Calculated properties

Compound & Symmetry & System & Theory & Y–O nearest-neighbour bond length for charge 0 [Å] & Distance of the Y atom from the lattice site, charge 0 [Å] \\
\hline
ferroelectric LiNbO$_{3}$ & R3c & Y$_{Nb}$ defect & r²SCAN & 2.14 & 0.03 \\